First-principles data

formula, case, functional, remark, result
amorphous InGaO_x (In/Ga = 1/2), metal with a share of the trapped electrons at interstitial H (charge -1; with two electrons trapped on metals), HSE06 ΔSCF on r2SCAN geometries, "not checked against measurements; a learned potential made the glass; without the cell's charged background, about 0.2 eV higher per unit of positive charge; some sites may ionize in a larger cell; some sites aren't minima in HSE06; most sites include a lasting rearrangement of the glass; most sites are probably less stable than at charge +1", "core-level In 3d binding-energy shift (relative to its element's mean in the defect-free film, mean over 40 sites where that is In) -0.46 eV; core-level In 3d binding-energy shift (relative to its element's mean in the defect-free film, lowest of 40 sites where that is In) -1.07 eV; core-level In 3d binding-energy shift (relative to its element's mean in the defect-free film, highest of 40 sites where that is In) 0.29 eV; core-level In 3d binding-energy shift (relative to its element's mean in the defect-free film, mean over the 6 sites where it's bonded to 3 O) -0.32 eV; core-level In 3d binding-energy shift (relative to its element's mean in the defect-free film, mean over the 22 sites where it's bonded to 4 O) -0.47 eV; core-level In 3d binding-energy shift (relative to its element's mean in the defect-free film, mean over the 10 sites where it's bonded to 5 O) -0.52 eV"
gas-phase dissociative ionization e⁻ + Htriaz → (CH3)2CHNHNNC(CH3)2 + H⁺ + 2 e⁻, "parent molecule: 1,3-diisopropyltriazene", CCSD(T)//ωB97X-D3(BJ), -, thermochemical threshold energy at 0 K 16.94 eV